First-principles data

formula, symmetry, system, method, remark, result, measured
MgCdZnSe3, #44, -, r2SCAN meta-GGA, -, calculated min. direct gap 1.855 eV, -
MoReGaC, #164, -, DFT-LDA, -, D(E) averaged from about 0.2 eV below to about 0.2 eV above E_F 0.876 states/eV per atom, -
TaCoIr, #63, at the lattice parameters of TaCoNi, BEEF-vdW, -, calculated electronic band gap 0.00 eV, -
calcium metatantalate, #123, -, HSE06 hybrid DFT, -, calculated electronic band gap 3.52 eV, CaTa2O6 (phase not stated): band gap 4.0 eV
In3Cu2Co2Sb3, P3m1, -, r2SCAN meta-GGA, -, average volume per atom 19.3 Å³ per atom, -
hexagonal palladium silicide, -, under biaxial strain of +1% in the (10-10) plane, DFT (PBEsol), -, D(E) averaged from about 0.2 eV below to about 0.2 eV above E_F 0.209 states/eV per atom; strain energy E_s 1.548 meV/atom; mean in-plane stress σ_∥ (positive = tensile) 1.629 GPa, -
HoSCl, #59, pressurized to 2 GPa, rev-vdW-DF2, -, average volume per atom 24.6 Å³ per atom, -
AgSn2Se3, #71, -, MS0, -, D(E) averaged from about 0.2 eV below to about 0.2 eV above E_F 0.341 states/eV per atom, -
GaBP2, #156, under biaxial strain of +0.8% in the (11-20) plane, DFT (PBEsol), -, calculated electronic band gap 0.00 eV, -
BaCaCdAs2, Cmc21, -, HSE06 hybrid DFT, -, ΔE_f -1.13 eV per atom, -
InCuFe2S4, #121, under biaxial strain of +0.75% in the (001) plane, SevenNet-0 (machine-learned potential), -, average volume per atom 20.5 Å³ per atom, -
Pt2Mo-type VNi2, #71, -, HISS, -, D(E) averaged from about 0.2 eV below to about 0.2 eV above E_F 0.547 states/eV per atom; average Fermi velocity 5.492 10⁵ m/s, -
YLuAl2O6, #164, -, DFT-LDA, doubtful: it includes the strain energy of another functional's geometry, ΔE_f -3.67 eV per atom, -
Mn6SiGeC2, I-42m, +3% biaxial strain in the (001) plane, PBEsol+DMFT, -, maximum PM-phase persistent d-shell moment 2.281 μ_B; maximum instantaneous local moment of a d shell 2.856 μ_B, -
C18H14O2S2, #2, pressurized to 4 GPa, r2SCAN+D3(BJ), -, cell length a 3.504 Å; b-axis length 9.472 Å; cell parameter along the c axis 9.947 Å; density 1.757 g cm⁻³; nearest-neighbor distance averaged over all atoms 1.162 Å; distance from hydrogen to the closest atom in its first coordination shell 1.078 Å, -
TaNi2B4, #71, pressurized to 3 GPa, r2SCAN+rVV10, -, average volume per atom 8.4 Å³ per atom, -
Ti7Mn2, #12, under biaxial strain of +0.8% in the (001) plane, SevenNet-l3i5 (machine-learned potential), -, average volume per atom 15.3 Å³ per atom, -
Zr4Ir2Co, #166, under biaxial strain of -1% in the (0001) plane, PET-OMat-S (machine-learned potential), -, average volume per atom 19.2 Å³ per atom, -
krypton, #229, -, r2SCAN+D3(BJ), -, average volume per atom 47.5 Å³ per atom, -
NaHg2InS4, #8, -, AM05, -, ΔE_f -0.54 eV per atom, -
La4Co3Zn, #25, -, PET-OMat-S (machine-learned potential), doubtful: it relaxed to a cell whose proportions differ from the given one's by over 8%, ΔE_f -0.12 eV per atom, -
In3BP3As, #38, -, HSE06 hybrid DFT, -, calculated electronic band gap 0.41 eV, -
NiMo, Pm-3m, -, DFT-LDA, -, D(E) averaged from about 0.2 eV below to about 0.2 eV above E_F 1.509 states/eV per atom; average Fermi velocity 3.456 10⁵ m/s, -
MgZn5S6, C222, -3% uniaxial strain along [001], mBJ, -, reciprocal of the direction-averaged inverse hole effective mass 0.652 m_0; 50th-percentile optical transition energy 7.878 eV, -